Computed values

Calculations on Ga2Pd2YBa (No. 164) with PBEsol yield a V/N of 22.6 Å3/atom.

With PET-OMAD-S (machine-learned potential), we obtain for the (001) facet of SnBa2Te3 (No. 15) (13.6 Å thick film) a surface formation energy of 0.30 J/m^2.

With MACE-MPA-0 (machine-learned potential), we obtain for a Sb substitutional on Bi (SbBi) in mullite-type Al4Bi2O9 (1-in-4 replacement) a substitutional energy of -0.13 eV.

With PBEsol, we obtain for the (101) surface of CaLa2Cu2O6 (I4/mmm) (11.1 Å film) a density of electronic states g(E) within roughly 0.2 eV on either side of the Fermi level of 0.307 states/eV per atom.

With HSE12s, we obtain for a (100)-cut slab of Au3Mn (roughly 8 Å in thickness, outermost Au sites occupied by Ag) a magnetization M of 1.16 μ_B/atom.

With r2SCAN, we obtain for the (11-20) surface of CoOsF6 (R-3) (10.4 Å film) an ionisation energy of 6.74 eV.

With vdW-DF-C09, we obtain for PtCo5RhIrRu2 (No. 8) a density of electronic states g(E) within roughly 0.4 eV on either side of the Fermi level of 1.425 states/eV per atom, a spin polarization near E_F of -11.86 % and a largest local spin magnetic moment μ_spin of 1.643 μB.

With MACE-MPA-0 (machine-learned potential), we obtain for Au4Ni4Y5La (No. 1) a VRH shear modulus G of 25.48 GPa, an isotropic Young's modulus in the Voigt–Reuss–Hill (VRH) scheme of 68.79 GPa, an ω_max(Γ) of the simulation cell of 217.6 cm-1, a La3Ni2Au2–Y3Ni2Au2 mixing energy (C2/m endmembers as reference) of 6.153 meV per atom, an isotropic Poisson ratio (VRH) of 0.350 and a longitudinal wave speed c_L in a polycrystal of 3.570 km s⁻¹.

Calculations on a neutral Si vacancy in YOs2Si2 (I4/mmm) (25-atom cell, from the pure elements) with r2SCAN+SOC (remark: doubtful: it includes the strain energy of another functional's geometry) yield a defect formation energy of 4.60 eV.

Calculations on a Hg substitutional on Ga (HgGa) (site 1 of 3) in Ga4Ni3RhY2 (No. 21) (1-in-12 replacement) with r2SCAN yield a substitutional energy of 1.24 eV.

With r2SCAN+D3(BJ)-ATM, we obtain for a Ga substitutional on Zn (GaZn) in Zn2AgAu2Ca (No. 164) (1-in-12 replacement) a density of electronic states g(E) within roughly 0.4 eV on either side of the Fermi level of 0.341 states/eV per atom.

With TASK, we obtain for AgPdS4 (No. 13) a density of electronic states g(E) within roughly 0.4 eV on either side of the Fermi level of 0.499 states/eV per atom.